{"compound": "rhombohedral RbGaC2O6", "space_group": "R-3, No. 148", "method": "mBEEF", "E_form [eV per atom]": -1.84}
{"compound": "orthorhombic V2BC", "space_group": "Amm2, No. 38", "method": "WC", "E_form [eV per atom]": -0.59}
{"compound": "rhombohedral InGaSSe", "space_group": "R3m, No. 160", "method": "PET-OMat-S+D3(BJ) (machine-learned potential)", "E_form [eV per atom]": -0.54}
{"compound": "orthorhombic Li2SnGeSe2S2", "space_group": "Fmm2, No. 42", "method": "r²SCAN+SOC", "E_form [eV per atom]": -0.82}